First-principles data

| crystal | symmetry | case | functional | remark | result |
|---|---|---|---|---|---|
| HfZrO4 | Pc | defect pair of a C-on-O substitution and a C-on-O substitution, polar orthorhombic phase, Hf and Zr in alternate (001) planes, charge -2, on the O site with 2 Hf at 2.12 to 2.24 Å and 2 Zr at 2.15 to 2.26 Å and the O site with 2 Zr at 2.03 to 2.16 Å and 1 Hf at 2.13 Å | DFT (r2SCAN) | such values missed their lab check | initial-state O 1s binding-energy shift from the perfect crystal (one atom 3.5 Å from the defect's centre) -0.22 eV; initial-state O 1s binding-energy shift from the perfect crystal (one atom 4.5 Å from the defect's centre) -0.43 eV; initial-state O 1s binding-energy shift from the perfect crystal (one atom 4.8 Å from the defect's centre) -0.60 eV |
| antiferrodistortive SrTiO3 | - | interstitial H atom, charge +1 | DFT (r2SCAN) | such values missed their lab check | initial-state O 1s binding-energy shift from the perfect crystal (one atom 3.5 Å from the defect's centre) 0.10 eV; initial-state O 1s binding-energy shift from the perfect crystal (one atom 3.9 Å from the defect's centre) 0.35 eV; initial-state O 1s binding-energy shift from the perfect crystal (one atom 4.0 Å from the defect's centre) 0.34 eV |
| alpha-quartz SiO2 | P3_221 | defect pair of the Si vacancy and a Ge-on-Si substitution, charge 0 | DFT (r2SCAN) | such values missed their lab check | initial-state O 1s binding-energy shift from the perfect crystal (one atom 1.0 Å from the defect's centre) 0.15 eV; initial-state O 1s binding-energy shift from the perfect crystal (one atom 1.7 Å from the defect's centre) 3.73 eV; initial-state O 1s binding-energy shift from the perfect crystal (one atom 2.1 Å from the defect's centre, the lower in value of 2 sorts there) 1.50 eV; initial-state O 1s binding-energy shift from the perfect crystal (one atom 2.1 Å from the defect's centre, the higher in value of 2 sorts there) 1.63 eV; initial-state O 1s binding-energy shift from the perfect crystal (one atom 2.9 Å from the defect's centre) 0.22 eV; initial-state O 1s binding-energy shift from the perfect crystal (one atom 3.0 Å from the defect's centre) 0.03 eV |
| α-Al2O3 | R-3c | defect pair of the Al vacancy and a Ga-on-Al substitution, charge -3 | DFT (r2SCAN) | such values missed their lab check | initial-state O 1s binding-energy shift from the perfect crystal (one atom 1.2 Å from the defect's centre) -1.10 eV; initial-state O 1s binding-energy shift from the perfect crystal (one atom 1.8 Å from the defect's centre) -1.17 eV; initial-state O 1s binding-energy shift from the perfect crystal (one atom 2.0 Å from the defect's centre) -1.20 eV; initial-state O 1s binding-energy shift from the perfect crystal (one atom 2.2 Å from the defect's centre) -1.16 eV; initial-state O 1s binding-energy shift from the perfect crystal (one atom 2.4 Å from the defect's centre) -1.18 eV; initial-state O 1s binding-energy shift from the perfect crystal (one atom 2.6 Å from the defect's centre) -1.00 eV |
| monoclinic HfO2 | - | interstitial H atom, charge +1 | DFT (r2SCAN) | such values missed their lab check | initial-state O 1s binding-energy shift from the perfect crystal (one atom 1.0 Å from the defect's centre) 1.84 eV; initial-state O 1s binding-energy shift from the perfect crystal (one atom 1.9 Å from the defect's centre) 0.33 eV; initial-state O 1s binding-energy shift from the perfect crystal (one atom 2.3 Å from the defect's centre) 0.26 eV; initial-state O 1s binding-energy shift from the perfect crystal (one atom 2.5 Å from the defect's centre) 0.21 eV; initial-state O 1s binding-energy shift from the perfect crystal (one atom 2.7 Å from the defect's centre) 0.18 eV; initial-state O 1s binding-energy shift from the perfect crystal (mean over 2 atoms 2.8 Å from the defect's centre) 0.23 eV |
| InGaZnO4 | P2/m | Se-on-O substitution, Ga and Zn ordered in rows, charge +4, on the O site with 1 Ga at 1.94 Å and 3 In at 2.21 to 2.23 Å | DFT (r2SCAN) | such values missed their lab check | initial-state O 1s binding-energy shift from the perfect crystal (one atom 3.1 Å from the defect's centre, the highest in value of 3 sorts there) 1.42 eV; initial-state O 1s binding-energy shift from the perfect crystal (one atom 3.3 Å from the defect's centre) 1.43 eV; initial-state O 1s binding-energy shift from the perfect crystal (one atom 3.4 Å from the defect's centre) 1.43 eV; initial-state O 1s binding-energy shift from the perfect crystal (one atom 4.2 Å from the defect's centre) 2.09 eV; initial-state O 1s binding-energy shift from the perfect crystal (one atom 4.7 Å from the defect's centre) 1.67 eV |
| tetragonal GeO2 | - | Sb-on-Ge substitution, charge +1 | DFT (r2SCAN) | such values missed their lab check | initial-state O 1s binding-energy shift from the perfect crystal (mean over 6 atoms 2.0 Å from the defect's centre) 0.74 eV; initial-state Ge 2p binding-energy shift from the perfect crystal (mean over 2 atoms 2.9 Å from the defect's centre) 0.41 eV; initial-state O 1s binding-energy shift from the perfect crystal (mean over 4 atoms 3.3 Å from the defect's centre) 0.35 eV; initial-state O 1s binding-energy shift from the perfect crystal (mean over 3 atoms 3.5 Å from the defect's centre) 0.27 eV |
| monoclinic ZrO2 | - | O vacancy, charge 0, on the O site with 4 Zr at 2.15 to 2.27 Å | DFT (r2SCAN) | such values missed their lab check | initial-state O 1s binding-energy shift from the perfect crystal (one atom 3.3 Å from the defect's centre) -0.01 eV; initial-state O 1s binding-energy shift from the perfect crystal (one atom 3.6 Å from the defect's centre) -0.04 eV; initial-state O 1s binding-energy shift from the perfect crystal (one atom 3.7 Å from the defect's centre, the lower in value of 2 sorts there) -0.03 eV; initial-state O 1s binding-energy shift from the perfect crystal (one atom 3.7 Å from the defect's centre, the higher in value of 2 sorts there) 0.03 eV |